Simulation summary

Within r2SCAN+rVV10 in VASP, a single tungsten adatom on Cu(111) whose surface layer is a quarter Sn (remark: not checked against measurements; the adatom is metastable, as it's lower once it enters or rearranges the surface; functionals disagree on its spin; the added element's arrangement is assumed) is found to have a hopping diffusion barrier E_hop along the lowest-barrier direction of 0.504 eV.
An O atom (bonded to 2 Ga and 1 Zn; 3.53 Å from the defect) at an O vacancy holding one H (charge -1; as H on metal; the missing O was bonded to 2 Ga and 1 Zn; nearest metals Ga at 1.6 Å, Ga at 1.6 Å, Zn at 2.3 Å, Ga at 2.9 Å and Ga at 3.1 Å) in amorphous ternary oxide containing gallium and zinc in a mole ratio of 5 to 1 was studied in LAK on r2SCAN geometries (remark: such values missed their lab check; a learned potential made the glass; metals trap two of the electrons; the sign means little, as η is near 1), where its ¹⁷O C_Q equals 4.53 MHz.
Within HISS, the complex formed by an oxygen vacancy and an oxygen vacancy (VO–VO) in ordered Hf0.5Zr0.5O2 in #7 (two O sites: 2 Hf + 1 Zr at d̄ = 2.11 Å, and 2 Hf + 2 Zr at d̄ = 2.19 Å, M = 1 μB (q = -1), 0 μB (q = -2), metastable at q = -1) (remark: one charge is never the lowest (negative U); the host also self-traps holes; such values missed their lab check) is found to have a vertical emission energy for radiative hole capture at charge state -2 of 4.83 eV and a vertical photoionization energy for hole emission from charge state -1 of 6.41 eV.
Within r2SCAN, polar orthorhombic (Pca21) Hf0.5Zr0.5O2 with Er on 6.25% of the cation sites and compensating vacancies on 1.56% of the O sites (on a (111) polar-phase template at +2% epitaxial strain, in its own energetically favored orientation, one Hf15Zr15Er2O63 quasirandom configuration) (remark: not checked against measurements) is found to have an energy difference from the polar Pca2_1 film, E − E_film(Pca2_1) of 0.0 meV per formula unit.
Within HSE06, an interfacial N dangling bond backed by three Ga, with F added, in Si3N4 on the polar faces of GaN (depth 1.0 Å in the GaN, N-polar (000-1) face against Si3N4, interface 2) (remark: one site in one model; shallow levels aren't counted; a lower structure may be missing; the passivant doesn't stay bonded at the defect; the defect moves or rebonds away from this site; a nearby site is lower; a lower state of another sort isn't counted; its depth differs with its charge) is found to have a stable charge state q at E_F = E_V (GaN) of 0.00 e and a q (E_F at GaN CBM) of -2 e.
I-adsorbed Ge(100) (θ = 4.7 I/nm², clean starting surface: p(2×2), buckled dimers) (1.28 nm^2 surface supercell) was studied in r2SCAN+rVV10, where its no. of broken back bonds (whole cell) equals 0.
Within r2SCAN, the complex formed by the hydrogen interstitial and an indium vacancy (H_{i}–V_{In}) in CuAu-I ordered In0.5Ga0.5As in #115 (In/Ga ordered on alternating (001) planes (real alloy mostly random), charge state -2, Cs symmetry) is found to have a bond length r(H–As) at the defect centre (64-site cell, one-point Brillouin-zone sampling) of 1.511 Å and a total spin magnetic moment of 0 μB.
The band of the O-H stretch of hydrogen-bonded OH bonded to Hf and Si (one mode per cell) at the reacting site after the step Hf-O-H* + InMe3 → Hf-O-InMe2* + CH4 (earlier: HfCl4 binds at O-H and loses Cl as HCl, then H2O replaces the grafted group's Cl with OH, releasing HCl (three times)) on low-cristobalite SiO2(101) (single-silanol coverage: 4.9 nm⁻²) (supercell cross-section 1.6 nm²) was studied in rev-vdW-DF2 (remark: such values missed their lab check in r2SCAN+rVV10; the product may have lower forms), where its ω_harm equals 3497 1/cm.
Within HSE06, interstitial O near the interface of amorphous Al2O3 on amorphous SiO2 (3.4 Å into the amorphous Al2O3 from interface 1, bonded to 1 O + 1 Si at charge +1, bonded to 2 Si at charge -2) (remark: one site in one model; the defect moves or rebonds away from this site) is found to have a net spin magnetic moment in charge state 0 of 0.00 μB, a shortest bond distance from the O atom, to a neighbouring Si, charge state 0 of 1.557 Å and an intrinsic atomic orbital (IAO) partial charge of O in charge state 0 of -0.92 e.
A recoiling B atom in BN in F-43m (bonded to 4 N, 184-atom cell at 0 K, kicked along [-1 -0.72 0.65], 11° from pointing at a bonded neighbour, on a line that passes 0.3 Å from the N atom 1.5 Å ahead, one trajectory after a recoil of 35.7 eV) was studied in r2SCAN molecular dynamics, where its kinetic energy of the primary knock-on atom at 24.19 fs equals 1.42 eV, its kinetic energy of the primary knock-on atom at 35.34 fs equals 1.94 eV, its kinetic energy of the primary knock-on atom at 52.03 fs equals 1.14 eV, its kinetic energy of the primary knock-on atom at 76.18 fs equals 0.71 eV, its kinetic energy of the primary knock-on atom at 114.23 fs equals 0.47 eV and its kinetic energy of the primary knock-on atom at 171.19 fs equals 0.25 eV.
Argon trapped by the zirconium vacancy in orthorhombic ZrSi2 in #63 (argon with 10 Si in its first coordination shell) was studied in r2SCAN (remark: rough, from a coarse k-mesh), where its defect relaxation volume equals 11.2 Å3.
aqueous HF attack breaking the Si-O bond of Si(CF3)(OH)2-OSiH3 (cluster model of a low-k dielectric film or a silane monolayer) (3 additional explicit waters, etchant concentration 1 mol/L, associative mechanism, alternative to the lowest-energy path located) was studied in ωB97M-V/C-PCM//B3LYP-D4 (remark: this method missed its lab check), where its Δ‡G at 25 °C (greatest increase from the reactants or any preceding local minimum) equals 38.5 kJ mol⁻¹.
Within HSE06 (partly with r2SCAN force constants) + T-matrix and Boltzmann transport, a platinum atom occupying a zinc lattice site (PtZn) in wurtzite ZnO in #186 (q = -1, spin 1/2, with off-center relaxation of Pt, defects at 1×10²⁶ m⁻³, phonon-electron scattering omitted) (remark: the same calculation in r2SCAN missed its lab check on dopants that give free carriers; the defect's scattering is probably a little low; leaves out scattering by the defect's spin or reorientation; the longest shear waves are probably too slow) is found to have a mean defect scattering rate of 0.5 THz phonons of 0.15 ns⁻¹ and a mean defect scattering rate of 1 THz phonons of 7.0 ns⁻¹.
An O atom (neighbours Zn at 1.95 Å (which has 4 O), Zn at 1.98 Å (4 O), Zn at 2.01 Å (4 O), Zn at 2.02 Å (3 O); 3.26 Å from the defect) at an O vacancy (charge 0; the missing O was bonded to 4 Zn; nearest metals Zn at 1.5 Å, Zn at 1.6 Å, Zn at 1.9 Å, Zn at 2.2 Å and Zn at 3.1 Å) in amorphous ternary oxide containing gallium and zinc in a mole ratio of 1 to 2 (smeared by 1 eV, energy axis anchored to the peak position measured for ZnO) was studied in r2SCAN with a full core hole (remark: such values missed their lab check; a learned potential made the glass), where its oxygen K-edge XAS onset (0.25 Mb cross-section threshold) equals 531.90 eV, its center of mass of the O K-edge XAS spectrum between 528 and 548 eV equals 538.43 eV, its energy of the 1st of 2 peaks in the oxygen K-edge X-ray absorption spectrum equals 535.0 eV and its O K-edge absorption peak energy (2nd of 2 peaks) equals 542.7 eV.
H at the Σ7 (321)[-111] symmetric tilt grain boundary in bcc W (segregation site: most compressed W, boundary area per solute atom = 0.94 nm²) was studied in r2SCAN (remark: this method missed its lab check; the solute relaxes over 1 Å off that site), where its energy of the segregated solute minus that of the solute on an interstitial site in bulk W equals 0.84 eV.
Within r2SCAN ΔSCF on r2SCAN+rVV10 geometries, a Si atom (in SiH2; bonded to 2 H, and to 3 Al of the surface) of the adsorbed product of the step SiH2Cl* → SiH2* + Cl* (earlier: SiH2Cl2 dissociates at its bond to Cl) on bare Al(111) surface (surface coverage 0.91 nm⁻²) (remark: its lab check passed, but had no case like this; the product may have lower forms) is found to have a binding energy of the Si 2p3/2 photoemission line (zero at the Fermi level, calibrated using one measured line) of 99.23 eV.